Computed values

formula, symmetry, case, method, remark, surface energy [J/m2], experiment
ordered NbAs1.5P0.5, #8, "(010) face, d_slab = 6.7 Å", optB86b-vdW, doubtful: it includes the strain energy of another functional's geometry, 1.87, -
BiLi2NbO6, #148, "(11-20) face, d_slab = 7.7 Å", LDA, -, 1.33, -
NiTi2, #225, "(111) face, d_slab = 16.7 Å", PBEsol, -, 1.57, -
Al2As3Ga, #44, "(010) face, d_slab = 18.1 Å", PBEsol, -, 0.84, -
Al3Cu, #166, "(010) face, d_slab = 7.0 Å", PET-OMat-S (machine-learned potential), -, 1.00, -
Th2S3-type dititanium trioxide, #62, "(100) face, d_slab = 15.8 Å", MACE-MPA-0 (machine-learned potential), -, 0.74, -
N3Ta2Zr, #189, "(10-10) face, d_slab = 13.7 Å", PBE, -, 2.78, -
Ge2PbSn, #160, "(11-20) face, d_slab = 6.7 Å", LDA, -, 0.81, -
B2 MnNi, #221, "(110) face, d_slab = 10.1 Å", PBEsol, -, 2.01, -
CN2Nb2W, #38, "(010) face, d_slab = 17.7 Å", PET-OMat-S (machine-learned potential), -, 2.78, -
CuLiS, #131, "(101) face, d_slab = 12.7 Å", PET-OMat-S (machine-learned potential), -, 0.25, -
Al2InGa3Sb6, Cm, "(010) surface, 6.6 Å film", LDA, doubtful: it includes the strain energy of another functional's geometry, 0.68, -
Pb3STe2, I4/mmm, "(100) surface, 8.9 Å film", PBEsol, -, 0.23, -
W2MoSi6, Fmmm, "(001) surface, 13.6 Å film", PBE, doubtful: it includes the strain energy of another functional's geometry, 2.27, -
Sb2SiZn, #160, "(11-20) face, d_slab = 6.4 Å", r2SCAN+SOC, doubtful: it includes the strain energy of another functional's geometry, 0.44, -
Al6Co, #12, "(001) face, d_slab = 6.3 Å", MEAM (force field), -, 0.99, -
zinc-blende ZnTe, -, "(110) face, d_slab = 10.9 Å", RPBE+D3(BJ), doubtful: it includes the strain energy of another functional's geometry, 0.64, "surface energy = 0.56 J/m² ((110) face, fracture energy, fracture experiments)"
rutile (titanium(IV) oxide), -, "(001) face, d_slab = 7.4 Å", revTPSS, doubtful: it includes the strain energy of another functional's geometry, 1.78, "TiO2 (rutile, P42/mnm): mean surface energy = 2.2 J/m² (anhydrous surface)"
fcc palladium, -, "(001) face, d_slab = 15.5 Å", PW91, doubtful: it includes the strain energy of another functional's geometry, 1.49, "Pd (fcc, Fm-3m): mean surface energy = 2.1 J/m²"
lithium metaniobate, #15, "(001) face, d_slab = 14.7 Å", WC, doubtful: it includes the strain energy of another functional's geometry, 2.48, -
B2 nickel monoaluminide, -, "(101) face, d_slab = 12.2 Å", PBEsol, -, 1.81, -
dhcp metallic silver, -, "(0001) face, d_slab = 11.7 Å", PBE, doubtful: it includes the strain energy of another functional's geometry, 0.73, Ag (Fm-3m): mean surface energy = 1.086 J/m²
fcc copper, -, "(110) face, d_slab = 8.9 Å", PBEsol+D3(BJ), doubtful: it includes the strain energy of another functional's geometry, 2.84, Cu (Fm-3m): mean surface energy = 1.78 J/m²
InLi, #221, "(110) face, d_slab = 14.2 Å", LDA, doubtful: it includes the strain energy of another functional's geometry, 0.62, -
Mo2Ti, #11, "(010) face, d_slab = 11.0 Å", EAM (force field), -, 1.89, -
Mo2TaW, #225, "(110) face, d_slab = 6.8 Å", PBEsol, doubtful: it includes the strain energy of another functional's geometry, 3.34, -
CGe3, #156, "(11-20) face, d_slab = 5.4 Å", r2SCAN, doubtful: it includes the strain energy of another functional's geometry, 0.72, -
GaSe, P63/mmc, "(10-10) surface, 13.0 Å film", revPBE+D3(BJ), doubtful: it includes the strain energy of another functional's geometry, 0.71, -
pilsenite (Bi4Te3), -, "(11-20) face, d_slab = 11.1 Å", SevenNet-l3i5 (machine-learned potential), -, 0.32, -
Mn3Sn, P63/mmc, "(0001) surface, 6.4 Å film", PBEsol, -, 1.95, -
RuCoAl2, P4/mmm, "(110) surface, 8.2 Å film", PBE, doubtful: it includes the strain energy of another functional's geometry, 2.18, -
BaSrF4, R-3m, "(11-20) surface, 8.6 Å film", LDA (VWN), doubtful: it includes the strain energy of another functional's geometry, 0.55, -